Calculated properties

With DFT (LDA), we obtain for MgTiAuAg [F4̄3m, no. 216] (remark: doubtful: it includes the strain energy of another functional's geometry) a formation enthalpy of -0.33 eV per atom.
Calculations on Hf3Si [I-4] with MS-PBEl (remark: doubtful: it includes the strain energy of another functional's geometry) yield a formation enthalpy of -0.48 eV per atom.
Calculations on PdPS [P213] with PET-OMat-S (machine-learned potential) yield a formation enthalpy of -0.38 eV per atom.
Calculations on LaCoNiGa₅ [Imm2, no. 44] with DFT-PBEsol yield a formation enthalpy of -0.53 eV per atom.
With DFT-r2SCAN, we obtain for AgHgSI [Pmma, no. 51] a formation enthalpy of -0.34 eV per atom.
With DFT-r2SCAN, we obtain for WCuAl [P3₁12, no. 151] a formation enthalpy of 0.22 eV per atom.
Calculations on Sr3Au4Cu2 [C2/m] with r²SCAN+D3(BJ)-ATM+SOC yield a formation enthalpy of -0.58 eV per atom.
Calculations on TiHf₂TaSe₈ [P2/m, no. 10] with HSE06+D3(BJ) yield a formation enthalpy of -1.28 eV per atom.
Calculations on Ca3InO [Pm-3m] with DFT (LDA) yield a formation enthalpy of -1.61 eV per atom.
Calculations on VCr₂Rh₅ [I4/mmm, no. 139] with DFT-r2SCAN (remark: doubtful: it includes the strain energy of another functional's geometry) yield a formation enthalpy of -0.17 eV per atom.
With BEEF-vdW, we obtain for Y₆BiSe₅ [C2/m, no. 12] (remark: doubtful: it includes the strain energy of another functional's geometry) a formation enthalpy of -1.57 eV per atom.
Calculations on a sheet of IrPt2S6 [C2/m] (1 layer) with MS1 (remark: doubtful: it includes the strain energy of another functional's geometry) yield a formation enthalpy of -0.27 eV per atom.
Calculations on Rh₃Ga [I4/mmm, no. 139] with rMS-RPBEl (remark: doubtful: it includes the strain energy of another functional's geometry) yield a formation enthalpy of -0.36 eV per atom.
With PET-OMAD-S (machine-learned potential), we obtain for Ta₄MoRuC₂N₄ [Cm, no. 8] a formation enthalpy of -0.51 eV per atom.
With DFT (LDA), we obtain for Mg₄PdAu₂ [R3̄m, no. 166] (remark: doubtful: it includes the strain energy of another functional's geometry) a formation enthalpy of -0.63 eV per atom.
With PBEsol+D3(BJ), we obtain for SrAg₂GaGe [I4mm, no. 107] (remark: doubtful: it includes the strain energy of another functional's geometry) a formation enthalpy of -0.38 eV per atom.
Calculations on HfTiMoCo [F4̄3m, no. 216] with MS-B86bl (remark: doubtful: it includes the strain energy of another functional's geometry) yield a formation enthalpy of -0.22 eV per atom.
With WC, we obtain for Mg₃Ni₂PdGa₃ [P6̄, no. 174] (remark: doubtful: it includes the strain energy of another functional's geometry) a formation enthalpy of -0.40 eV per atom.
Calculations on tetragonal YNbO₄ with rSCAN (remark: doubtful: it includes the strain energy of another functional's geometry) yield a formation enthalpy of -3.41 eV per atom.
With PET-MAD-S 1.6 (machine-learned potential), we obtain for SrIn₂I₄ [C2/m, no. 12] a formation enthalpy of -1.26 eV per atom.
With DFT-PBEsol, we obtain for Ni₂BiSbO₈ [Imm2, no. 44] a formation enthalpy of -0.95 eV per atom.
Calculations on MoW₃Au₈ [Imm2, no. 44] with DFT-PBEsol yield a formation enthalpy of 0.35 eV per atom.
Calculations on AlSiO₃ [P3̄1m, no. 162] with SevenNet-l3i5 (machine-learned potential) yield a formation enthalpy of -2.64 eV per atom.
Calculations on Ta2MoGe2Si4 [C2] with DFT (LDA) (remark: doubtful: it includes the strain energy of another functional's geometry) yield a formation enthalpy of -0.43 eV per atom.